DFT results

DFT-PBEsol predicts that amorphous Ru36W54C10 (melt-quenched) (remark: a learned potential made the glass) has a min. C–C NN distance of 2.94 angstrom, a minimum C–Ru pair distance r_min of 1.98 angstrom, a minimum C–W pair distance r_min of 2.00 angstrom, a min. Ru–Ru NN distance of 2.33 angstrom, a minimum Ru–W pair distance r_min of 2.36 angstrom and a min. W–W NN distance of 2.55 angstrom. DFT-PBEsol predicts that non-crystalline Ta30Si45C25 (quenched from the melt) (remark: some light atoms bonded to each other; not fully relaxed; a learned potential made the glass) has a min. C–C NN distance of 1.34 angstrom, a minimum C–Ta pair distance r_min of 1.99 angstrom, a minimum C–Si pair distance r_min of 1.80 angstrom, a min. Ta–Ta NN distance of 2.77 angstrom, a minimum Ta–Si pair distance r_min of 2.47 angstrom and a min. Si–Si NN distance of 2.28 angstrom. DFT-PBEsol predicts that amorphous Ti54Al36C10 (melt-quenched) (remark: some light atoms bonded to each other; a learned potential made the glass) has a min. C–C NN distance of 1.48 angstrom, a minimum C–Al pair distance r_min of 1.97 angstrom, a minimum C–Ti pair distance r_min of 2.01 angstrom, a min. Al–Al NN distance of 2.49 angstrom, a minimum Al–Ti pair distance r_min of 2.53 angstrom and a min. Ti–Ti NN distance of 2.40 angstrom.